Simulation summary

- Y6BiSb2O6 in Fmmm: optB88-vdW (remark: doubtful: it includes the strain energy of another functional's geometry) ΔH_mix relative to Y2BiO2 (I4/mmm) and Y2SbO2 (I4/mmm) 0.488 meV per atom